formula  space group  case  method  remark  result
Y₂PtTe(11-20) surface  R3m  10.3 Å slab  MVS  -  DOS within ~0.2 eV of EF 0.350 states/eV per atom
Zr₈Ga₄B₃C  R-3m  -  r2SCAN+SOC  doubtful: it includes the strain energy of another functional's geometry  enthalpy of formation -0.6 eV/atom